Computed values

Within HSE, orthorhombic NaS$_{3}$ (space group Imm2) is found to have a near-Fermi-level density of states (DOS, window half-width ≈ 0.2 eV) of 0.130 states/eV per atom. tetragonal Ag$_{3}$AuTi$_{2}$ (space group P4mm) was studied in PET-OMat-S (machine-learned potential), where its average volume per atom equals 17.2 Å³/atom. Within HSE12s, SrAg2Se2 (space group P-3m1) is found to have a calculated E$_{g}$ of 1.61 eV. Within RPA@r2SCAN, cubic Ga$_{2}$Pd (space group Fm$\bar{3}$m) is found to have a ΔH$_{f}$ of -0.44 eV/atom.